DFT-HSE06 gives an Y-for-Zr substitution next to a Ta-for-Hf substitution (Y_Zr–Ta_Hf) in HfZrO4 in Pc, no. 7 (ordered alloy phase) a metastable (-1/-2) double acceptor level above the valence band of 5.32 eV and a metastable (-1/-2) double acceptor level below the conduction band of 0.26 eV.
r2SCAN with HSE06 band edges predicts that Sr on Ga's site in zinc-blende GaAs in F-43m (in the growth that favours it most) has a defect formation energy of the 0 charge state for E_F at the valence band edge of 2.93 eV and a defect formation energy of the -1 charge state for E_F at the valence band edge of 3.43 eV.
r2SCAN with HSE06 band edges gives a C-for-O substitution (C_O) in monoclinic RbTaO3 (Wyckoff 4i, x = 0.12, y = 0, z = 0.45, growth conditions giving the defect its lowest formation energy) a defect formation energy of the +4 charge state for E_F at the valence band edge of -6.17 eV, a defect formation energy of the +3 charge state for E_F at the valence band edge of -4.32 eV, a defect formation energy of the +2 charge state for E_F at the valence band edge of -1.47 eV, a defect formation energy of the +1 charge state for E_F at the valence band edge of 1.39 eV, a defect formation energy of the -1 charge state for E_F at the valence band edge of 7.70 eV and a defect formation energy of the -2 charge state for E_F at the valence band edge of 10.54 eV.
r2SCAN with HSE06 band edges predicts that a vanadium-for-Ti substitution in Al4TiO8 in C2/m, no. 12 has a (+1/0) donor level above the valence band of 2.04 eV, a (+1/0) donor level below the conduction band of 2.13 eV, a (0/-1) acceptor level above the valence band of 3.31 eV and a (0/-1) acceptor level below the conduction band of 0.86 eV.
DFT-r2SCAN gives the (001) surface of berthierite (FeSb2S4) in Pnma (ending in S over S and Fe) a surface energy σ of 0.21 J m-2.
When Ti (β, Im-3m) is measured, the activation energy of diffusion is 1.5351 eV (for Zr, above about 1200 C, radioactive tracer). DFT-r2SCAN predicts that V_Ti-mediated Zr_Ti diffusion in Ti in P63/mmc, no. 194 (hcp) has a 3D migration energy barrier E_m of 0.75 eV, an energy of the highest-lying transition state in which the impurity atom moves of 0.29 eV, a diffusion activation energy of 2.91 eV, an energy required to form a vacancy of 2.34 eV and a solute–vacancy binding energy E_b (E_b > 0 for attraction) of 0.18 eV.
DFT-HSE06 predicts that F on S's site in P2N6H10S in P21/c has a (+1/-1) transition level above the valence band of 3.03 eV and a (+1/-1) transition level below the conduction band of 2.62 eV.
DFT-r2SCAN gives the (010) surface of ScNbCo2Bi2 in Pmn21 (ending in ScBi over Co) a Sc surface-atom displacement along the outward normal, referenced to the slab center of -0.15 angstrom and a Bi surface-atom displacement along the outward normal, referenced to the slab center of 0.22 angstrom.
CCSD(T) embedded in RPA+ predicts that diffusion of interstitial Si in Al2O3 (corundum, neutral charge state) (remark: this method missed its lab check) has a hopping barrier within the (0 0 1) plane of 2.16 eV.
DFT-HSE06 predicts that N vacancy in Si2N2O in Cmc21 (remark: v_N(0) can rearrange into a lower defect; v_N can rearrange into a lower defect) has a (+1/0) donor level above the valence band of 3.00 eV, a (+1/0) donor level below the conduction band of 3.61 eV, a (0/-1) acceptor level above the valence band of 3.61 eV and a (0/-1) acceptor level below the conduction band of 3.00 eV.
r2SCAN with HSE06 band edges gives a N vacancy (V_N) in SrMgP3O2N5 in P21/c, no. 14 (4e site (0.32, 0.02, 0.7)) (remark: further charges may be stable) a zero-phonon line (ZPL) for hole capture at q = 0 of 2.95 eV, a reorganization energy for hole capture by the q = 0 defect of 1.42 eV, a ⟨ħω⟩ (h⁺ capture, initial q = 0) of 66 meV, a lower bound on the Huang–Rhys factor S for hole capture in charge state 0 of 21.7, a classical barrier ΔE_b for non-radiative hole capture in the 0 charge state of 0.41 eV and a vertical emission energy for radiative hole capture by the 0 state of 1.52 eV.
DFT-HSE06 gives O vacancy in Hf3TiO8 in I-42m (site 8i at 0.21 0.21 0.16) a (+2/0) transition level above the valence band of 4.32 eV, a (+2/0) transition level below the conduction band of 0.84 eV, a (0/-1) acceptor level above the valence band of 4.32 eV and a (0/-1) acceptor level below the conduction band of 0.84 eV.
DFT-HSE06 gives a Ga-for-Al substitution next to a Ca-for-Al substitution (Ga_Al–Ca_Al) in wurtzite AlN in P63mc, no. 186 (remark: shallow levels aren't counted) a highest thermodynamically stable charge state of 1 e and a lowest stable charge state of -1 e.
DFT-HSE06 predicts that Mo on V's site in brannerite-type ZnV2O6 in C2/m (remark: further charges may be stable) has a luminescence band width at 300 K for capture of a hole by the defect with charge 0 of 0.68 eV.
r2SCAN+rVV10 gives the (010) Y6OsI10 surface in P-1, no. 2 (I-terminated, with I and YI beneath) a surface energy σ of 0.17 J m-2.
r2SCAN+rVV10 with HSE06 band edges predicts that Mg on La's site in TlLaGeSe4 in Pbca (in the growth that favours it most) has a defect formation energy of the +1 charge state for E_F at the valence band edge of 0.99 eV, a defect formation energy of the 0 charge state for E_F at the valence band edge of 1.21 eV and a defect formation energy of the -1 charge state for E_F at the valence band edge of 1.54 eV.